According to r2SCAN+U, CaUGe2O7 (C2) has an effective mass of electrons of 14.00 m₀.
According to r2SCAN+rVV10, C10H10F2N2O4 (P21, no. 4) has an effective mass of electrons of 12.00 m₀.
At the r2SCAN+U+rVV10 level, KSrCoCl5 (C2/c, no. 15) shows an effective mass of electrons of 16.00 m₀.
At the r2SCAN+rVV10 level, AgPb(BF4)F2 (P1, no. 1) shows an effective mass of electrons of 1.20 m₀.
At the r2SCAN+rVV10 level, K2BeCl4 (P21/m, no. 11) shows an effective mass of electrons of 0.45 m₀.
According to r²SCAN, Li5Cu(PO4)2 (Pm) has an effective mass of electrons of 0.58 m₀.
At the r2SCAN+rVV10 level, MgSb4Se7 (P-3m1, no. 164) shows an effective mass of electrons of 0.23 m₀.
According to r²SCAN, Rb2CuZnF6 (I4/mmm) has an effective mass of electrons of 18.00 m₀.
At the r²SCAN level, PdPO4·H2O (C2/c, no. 15) shows an effective mass of electrons of 4.40 m₀.
At the r2SCAN+U+rVV10 level, CsFeI3 (C2/c) shows an effective mass of electrons of 4.50 m₀.
According to r2SCAN+U+rVV10, KCdNiCl6 (C2, no. 5) has an effective mass of electrons of 6.60 m₀.
According to r2SCAN+rVV10, C6H7IO3 (P21, no. 4) has an effective mass of electrons of 3.20 m₀.
According to r2SCAN+rVV10, C18H26Mo4N6O14 (P-1, no. 2) has an effective mass of electrons of 3.50 m₀.
According to r²SCAN, RaCoCm2S5 (I4/mcm, no. 140) has an effective mass of electrons of 1.10 m₀.
At the r²SCAN level, Gd2W2O9 (Pbcn, no. 60) shows an effective mass of electrons of 3.00 m₀.
According to r²SCAN, YTaO4 (Cmc21, no. 36) has an effective mass of electrons of 1.60 m₀.
At the r2SCAN+U level, NiNb2O6 (C2/m, no. 12) shows an effective mass of electrons of 1.50 m₀.
At the r2SCAN+rVV10 level, Tl3US4 (Cmmm) shows an effective mass of electrons of 7.80 m₀.
According to r2SCAN+U, Fr2TlFeO4 (I-4, no. 82) has an effective mass of electrons of 0.55 m₀.
At the r²SCAN level, Ba2MoN3 (P-1, no. 2) shows an effective mass of electrons of 0.77 m₀.
At the r2SCAN+rVV10 level, RbCrTe2 (P-3m1, no. 164) shows an effective mass of electrons of 0.96 m₀.
At the r²SCAN level, GeOSe (I212121, no. 24) shows an effective mass of electrons of 0.38 m₀.
According to r2SCAN+rVV10, RbScGeS3 (P21/m, no. 11) has an effective mass of electrons of 0.56 m₀.
According to r2SCAN+rVV10, AgHg2Br5 (Cm, no. 8) has an effective mass of electrons of 0.39 m₀.